Calculated properties

r2SCAN+rVV10 gives an O vacancy near the interface of amorphous HfO₂ on one-layer WS₂ (at a depth of 2.2 Å in amorphous HfO₂ from interface 2, 3-fold coordinated by Hf) (remark: one site in one model; shallow levels aren't counted; a lower structure may be missing) a stable charge across the gap of monolayer WS2 of 2 e.